Calculated properties

With r²SCAN+rVV10, we obtain for the (001) surface of HfSn2F8 (C2/m) a VBM depth below vacuum of 6.39 eV.
Calculations on the (11-1) surface of Ag4CdSi2S7 (Cc) with r2SCAN meta-GGA yield a surface energy per unit area of 0.32 J m⁻².
Calculations on CaSbO3 (R3) with r2SCAN meta-GGA yield an E_f of -2.21 eV atom⁻¹.
Calculations on the (130) surface of Tl2MgTe2 (Ibam) with r2SCAN meta-GGA yield a surface energy per unit area of 0.19 J m⁻².
Calculations on the (10-11) face of Pt3Te8 (R-3) with r²SCAN+rVV10 yield a surface energy per unit area of 0.53 J m⁻².
Calculations on Sc6FeTe2 (P-62m) with r2SCAN meta-GGA yield a total magnetic moment per atom of 0.24 Bohr magnetons per atom.
With r2SCAN meta-GGA, we obtain for the (0001) face of Zr2Zn3Al (R-3m) a non-dissociative CH4 adsorption energy with the r2SCAN functional of -0.26 eV.
Calculations on the (011) face of MoPd (Pmma) with r2SCAN meta-GGA yield a surface energy per unit area of 2.36 J m⁻².
Calculations on the (001) face of Sc5Sn4 (Pnma) with r2SCAN meta-GGA yield a vacuum work function of 4.04 eV.
With DFT-LDA, we obtain for Hf15TaC8N8 (P1) a mean atomic volume of 11.5 Å^3/atom.
With DFT (PBEsol), we obtain for the (101) face of BaZnBi2 (I4/mmm) a surface energy per unit area of 0.48 J m⁻².
Calculations on the (10-12) face of HfZr2C3 (P-3m1) with the study of adsorption in HSE06+D4 (starting from r²SCAN's structures) yield an E_ads(H) from HSE06+D4 of -0.80 eV, an OH adsorption energy (HSE06+D4) of 0.03 eV and a HSE06+D4 adsorption energy difference ΔE_H* − ΔE_OH* of -0.83 eV.
With r2SCAN meta-GGA, we obtain for Lu2Cu3Ga5 (P-4m2) a calculated density of 8.83 g cm⁻³, an energy relative to competing phases of 30 meV/atom, a cohesion energy of 3.88 eV atom⁻¹ and a density of states at the Fermi level of 0.31 per eV per atom.
Calculations on Ca5Rh14B10 (Fmmm) with r2SCAN meta-GGA yield a total magnetic moment per atom of 0.00 Bohr magnetons per atom.
Calculations on ThRh3Zn2 (P-3m1) with r2SCAN meta-GGA yield a total magnetic moment per atom of 0.00 Bohr magnetons per atom.
Calculations on Nb2B3 (Cmcm) with r2SCAN meta-GGA yield a mean atomic volume of 10.1 Å^3/atom.